Simulation summary

Q: What does DFT-r2SCAN give for a neutral Cs vacancy in CsK3IBr3 (space group Pm-3m) (32-atom cell, from the pure elements)?
A: The defect formation energy is 5.3 eV.

Q: What does DFT-PBE give for the (11-20) InBP2 surface (space group R3m, rhombohedral) (3.7-Å-thick slab)?
A: The surface energy is 0.1 J/m².